First-principles data

We ran HSE06 hybrid DFT on ζ′-Au₅Sn (remark: doubtful: the k-mesh, or the interpolation on it, may be too coarse) and found that its electronic DOS in a window of about ±0.2 eV centered on the Fermi energy is 0.215 states/eV per atom.